DFT results

CF3C(O)CC(CF)O on Al/Cu-terminated θ-CuAl2(101) by rev-vdW-DF2 → largest C-F bond length inside the adsorbate 1.44 Å